Rb2NiO2 in I4/mmm was studied in r2SCAN+U+rVV10, where its shear modulus equals 13 GPa and its Young's modulus (Y) equals 35 GPa. Ti3Se3S in P6_3/m was studied in r2SCAN+rVV10, where its shear modulus equals 51 GPa and its Young's modulus (Y) equals 123 GPa.